CsLiTeCl6 (P312), (11-20) surface, 9.9 Å film
functional: DFT (r2SCAN)
computed min. direct gap: 1.646 eV

In2Te5 (C2/m), 2D sheet, 1 layer thick
functional: HISS
computed min. direct gap: 2.297 eV

ThCl4 (I41/a)
functional: HISS+SOC
computed min. direct gap: 6.205 eV

GeAsSe (C2/m)
functional: optB86b-vdW
computed min. direct gap: 0.451 eV